First-principles data

Within r2SCAN+rVV10, Ag3ZrBr2Cl6 (C2/m) is found to have a normalized first moment of the occupied Cl 3p projected density of states about E<sub>F</sub> of -3.02 eV.

Y7AsP5 (Cmcm) was studied in r2SCAN meta-GGA, where its normalized first moment of the occupied P 3p projected density of states about E<sub>F</sub> equals -3.06 eV.

Within r2SCAN+rVV10, Cl1 Cr1 Gd8 Te13 (Cmc2<sub>1</sub>) is found to have a normalized first moment of the occupied Te 5s projected density of states about E<sub>F</sub> of -11.10 eV, a Te 5p orbital occupancy per atom of 4.5, a normalized first moment of the occupied Te 5p projected density of states about E<sub>F</sub> of -2.68 eV, a Cl 3p orbital occupancy per atom of 5.4 and a normalized first moment of the occupied Cl 3p projected density of states about E<sub>F</sub> of -5.41 eV.

the strontium yttrium scandium telluride Sr<sub>3</sub>Y<sub>3</sub>ScTe<sub>8</sub> (R-3m) was studied in r2SCAN+rVV10, where its normalized first moment of the occupied Te 5p projected density of states about E<sub>F</sub> equals -3.78 eV.

C1 Eu2 Fe2 Ge2 (C2/m) was studied in r2SCAN meta-GGA, where its normalized first moment of the occupied Ge 4s projected density of states about E<sub>F</sub> equals -8.78 eV, its Ge 4p orbital occupancy per atom equals 3.0, its normalized first moment of the occupied Ge 4p projected density of states about E<sub>F</sub> equals -2.64 eV, its C 2p orbital occupancy per atom equals 3.2 and its normalized first moment of the occupied C 2p projected density of states about E<sub>F</sub> equals -3.28 eV.

the manganese tin vanadium selenide MnSnVSe<sub>3</sub> (Cmcm) was studied in r2SCAN meta-GGA, where its normalized first moment of the occupied V 3d projected density of states about E<sub>F</sub> equals -1.40 eV, its Se 4p orbital occupancy per atom equals 4.7 and its normalized first moment of the occupied Se 4p projected density of states about E<sub>F</sub> equals -3.20 eV.

Within r2SCAN+rVV10, La<sub>4</sub>Zn<sub>3</sub>Bi<sub>8</sub> intermetallic (I-42m) is found to have a normalized first moment of the occupied Bi 6s projected density of states about E<sub>F</sub> of -11.18 eV, a Bi 6p orbital occupancy per atom of 3.6 and a normalized first moment of the occupied Bi 6p projected density of states about E<sub>F</sub> of -2.75 eV.

Within r2SCAN+rVV10, CsCoAmSe3 (Cmcm) is found to have a normalized first moment of the occupied Am 5f projected density of states about E<sub>F</sub> of -0.81 eV, a Se 4p orbital occupancy per atom of 4.7 and a normalized first moment of the occupied Se 4p projected density of states about E<sub>F</sub> of -2.54 eV.

Within r2SCAN+rVV10, the lead tin arsenide PbSn<sub>2</sub>As<sub>2</sub> (R-3m) is found to have a normalized first moment of the occupied Sn 5p projected density of states about E<sub>F</sub> of -3.92 eV, an As 4s orbital occupancy per atom of 1.6, a normalized first moment of the occupied As 4s projected density of states about E<sub>F</sub> of -11.04 eV, an As 4p orbital occupancy per atom of 3.6 and a normalized first moment of the occupied As 4p projected density of states about E<sub>F</sub> of -3.30 eV.

Within r2SCAN+rVV10, GeAs (R3m) is found to have a normalized first moment of the occupied As 4p projected density of states about E<sub>F</sub> of -3.72 eV.

Within r2SCAN meta-GGA, the yttrium copper silver phosphide YCu<sub>2</sub>AgP<sub>2</sub> (P-3m1) is found to have a normalized first moment of the occupied P 3p projected density of states about E<sub>F</sub> of -3.90 eV.

Within r2SCAN+rVV10, Ta2WSe2S4 (P3m1) is found to have a normalized first moment of the occupied S 3p projected density of states about E<sub>F</sub> of -3.36 eV.

the potassium neptunium selenide KNp<sub>2</sub>Se<sub>6</sub> (Immm) was studied in r2SCAN+rVV10, where its normalized first moment of the occupied Se 4p projected density of states about E<sub>F</sub> equals -2.91 eV.

Within r2SCAN+rVV10, the potassium sodium protactinium selenide K<sub>4</sub>NaPa<sub>3</sub>Se<sub>8</sub> (R-3m) is found to have a normalized first moment of the occupied Se 4p projected density of states about E<sub>F</sub> of -3.42 eV.

the yttrium manganese cobalt carbide YMnCoC<sub>2</sub> (I-4m2) was studied in r2SCAN meta-GGA, where its normalized first moment of the occupied C 2p projected density of states about E<sub>F</sub> equals -4.71 eV.

the protactinium rhodium carbide Pa<sub>2</sub>RhC<sub>2</sub> (I4/mmm) was studied in r2SCAN meta-GGA, where its normalized first moment of the occupied C 2p projected density of states about E<sub>F</sub> equals -3.00 eV.

Within r2SCAN+rVV10, Si1 Te1 Ti1 (P4/nmm) is found to have a normalized first moment of the occupied Te 5p projected density of states about E<sub>F</sub> of -3.07 eV.

Within r2SCAN+U, the rubidium cerium bromide RbCe<sub>2</sub>Br<sub>8</sub> (P-1) is found to have a normalized first moment of the occupied Br 4p projected density of states about E<sub>F</sub> of -1.78 eV.

the lanthanum cobalt phosphide La<sub>3</sub>Co<sub>4</sub>P<sub>4</sub> (Immm) was studied in r2SCAN meta-GGA, where its normalized first moment of the occupied P 3p projected density of states about E<sub>F</sub> equals -4.00 eV.

Ge1 Sb4 Th5 (I4/m) was studied in r2SCAN+rVV10, where its normalized first moment of the occupied Ge 4p projected density of states about E<sub>F</sub> equals -2.06 eV, its Sb 5s orbital occupancy per atom equals 1.4, its normalized first moment of the occupied Sb 5s projected density of states about E<sub>F</sub> equals -9.65 eV, its Sb 5p orbital occupancy per atom equals 3.6 and its normalized first moment of the occupied Sb 5p projected density of states about E<sub>F</sub> equals -2.94 eV.

C3 Ge1 Nb4 (P6<sub>3</sub>/mmc) was studied in r2SCAN meta-GGA, where its normalized first moment of the occupied C 2p projected density of states about E<sub>F</sub> equals -4.66 eV.

ordered Hf<sub>0.5</sub>Zr<sub>0.5</sub>As (P6<sub>3</sub>mc) was studied in r2SCAN meta-GGA, where its normalized first moment of the occupied As 4p projected density of states about E<sub>F</sub> equals -4.02 eV.

Within r2SCAN+rVV10, As2 La6 S3 Sb1 (C2/m) is found to have a normalized first moment of the occupied S 3p projected density of states about E<sub>F</sub> of -4.47 eV.

Within r2SCAN+rVV10, the lanthanum scandium selenide La<sub>6</sub>ScSe<sub>8</sub> (Fm-3m) is found to have a normalized first moment of the occupied Se 4p projected density of states about E<sub>F</sub> of -4.22 eV.